Computed values

Within HSE06 hybrid DFT, monoclinic Ca2P2Se6 (P21/c) is found to have a calculated band gap of 3.19 eV.
Within r2SCAN meta-GGA, hexagonal Sr3CrN3 (P63/m) is found to have a width of the hyperbolic range of photon energy of 0.23 eV, a chroma C* of 7, a lightness L* of 59, a redness a* of -5, a yellowness b* of 5 and a share of sunlight that a flat surface absorbs of 76 %.